DFT results

FeNb2S6, neutral missing S atom (VS) (site 2 of 3) in a sheet, 27-atom cell, from the pure elements | SevenNet-0 (machine-learned potential) (remark: doubtful: it relaxed to a cell whose proportions differ from the given one's by over 8%) | defect formation enthalpy ΔHf: 1.19 eV
YMn2Ga2C in P4/mmm, #123, neutral Y self-interstitial (Y_i), 24-atom cell, from the pure elements | GGA-PBEsol | defect formation enthalpy ΔHf: 7.03 eV
Co8Ni in I4/mmm, neutral C interstitial, 27-atom cell, Ni-rich | DFT-LDA (remark: doubtful: it includes the strain energy of another functional's geometry) | defect formation enthalpy ΔHf: -0.18 eV
K2YScTe4 in P2/m, neutral K vacancy (site 2 of 2), 32-atom cell, from the pure elements | TM (remark: doubtful: it includes the strain energy of another functional's geometry) | defect formation enthalpy ΔHf: 2.64 eV
Ge2Si5C in Amm2, #38, neutral missing Si atom (VSi) (site 3 of 4), 32-atom cell, from the pure elements | r²SCAN | defect formation enthalpy ΔHf: 1.88 eV
InAl7N8 in Pm, #6, neutral missing N atom (VN) (site 5 of 8), 32-atom cell, from the pure elements | mBEEF (remark: doubtful: it includes the strain energy of another functional's geometry) | defect formation enthalpy ΔHf: 6.15 eV
In2AsSb in P1, #1, neutral missing As atom (VAs) (site 2 of 2), 32-atom cell, from the pure elements | PET-OMat-S (machine-learned potential) | defect formation enthalpy ΔHf: 2.01 eV
Ca3Mg2Ag in C2/m, #12, neutral H interstitial (H_i), 36-atom cell, from the pure elements | HSE (remark: doubtful: it includes the strain energy of another functional's geometry) | defect formation enthalpy ΔHf: -0.39 eV
Sr2MgAu3Al4 in P-4m2, #115, neutral Mg antisite on the Au site (MgAu) (4-fold site), 30-atom cell, from the pure elements | r2SCAN+D3(BJ)-ATM | defect formation enthalpy ΔHf: 1.24 eV
beta-trisilicon tetranitride, neutral missing N atom (VN) (site 1 of 2), 28-atom cell, N-rich | r²SCAN (remark: doubtful) | defect formation enthalpy ΔHf: 6.38 eV
Y3Pd12Ag in P4/mmm, #123, neutral missing Y atom (VY) (site 1 of 2), 32-atom cell, from the pure elements | r²SCAN | defect formation enthalpy ΔHf: 5.25 eV
Pb2CdSeTe2 in P3m1, neutral O interstitial, 24-atom cell, from the pure elements | r²SCAN | defect formation enthalpy ΔHf: -0.79 eV